Compound, Theory, Remark, Migration energy of the Ge–vacancy pair on Ir sites [eV]
Ge diffusion in bulk Ir, PBEsol, the same calculation in r2SCAN missed its lab check, 2.32